First-principles data

Cs2AgCu2Br6 [C2/m, No. 12] by r2SCAN+U+rVV10 → heat of formation -1.04 eV atom⁻¹
AgVS2 [C2/m, No. 12] by r²SCAN → heat of formation -0.81 eV atom⁻¹